NbS2 (Pa-3), at 8 GPa by PET-OMat-S (machine-learned potential) (remark: doubtful: it includes the strain energy of another functional's geometry) → ΔH relative to the trigonal prismatic 2H polytype 382.4 meV per atom